First-principles data

Task: estimate the MACE-MPA-0 (machine-learned potential) result for IrRu<sub>4</sub>Ni<sub>3</sub> in P2/m.
Answer: VRH shear modulus G 140.3 GPa, E<sub>Hill</sub> 358.8 GPa, Poisson's ratio (Hill) 0.279, longitudinal wave velocity of the polycrystalline aggregate 6.095 km/s, polycrystalline shear wave velocity 3.376 km/s and Debye temperature from elastic wave velocities 475.8 K

Q: What does DFT-LDA give for cubic UNi<sub>2</sub>Sn?
A: The electronic density of states near the Fermi level (within about 0.2 eV) is 1.292 states/eV per atom, the mean Fermi speed is 1.807 10⁵ m/s, the VRH shear modulus G is 52.63 GPa, the E<sub>Hill</sub> is 143.5 GPa, the C<sub>11</sub> is 275.3 GPa and the C<sub>12</sub> is 125.6 GPa.

Task: estimate the rVV10 result for C<sub>15</sub>H<sub>15</sub>N<sub>3</sub>O<sub>2</sub> in P-1 (at 2 GPa).
Answer: effective mass of electrons 2.51 mₑ

Task: estimate the r2SCAN+D3(BJ) result for ScInTe3 in Cmc21 (-3% uniaxial strain along [100]).
Answer: calculated smallest direct gap 0.781 eV

Q: What does DFT-LDA give for TaCr<sub>3</sub>S<sub>8</sub> in R-3m (spins 120° order)?
A: The magnetic moment per atom is 0.00 μ_B/atom.

Experiment gives MgTe (zincblende, F-43m) a band gap of 3.4 eV (direct, low temperature).
Q: What does HSE06+D3(BJ) give for MgTe in R-3m?
A: The calculated band-gap energy is 2.48 eV.

Q: What does PBEsol+DMFT give for TaRhCoPt in Pmmm (+0.5% uniaxial strain along [001])?
A: The largest screened d-shell local moment in the paramagnetic phase is 0.396 Bohr magnetons, the max. d-shell μ<sub>inst</sub> is 1.488 Bohr magnetons and the ratio of the quasiparticle effective mass to the band mass is 1.490.

Q: What does DFT (PBEsol) give for Ru2Ge3 in C2/c (remark: doubtful: it relaxed to a cell whose proportions differ from the given one's by over 8%)?
A: The ΔE<sub>f</sub> is -0.24 eV/atom.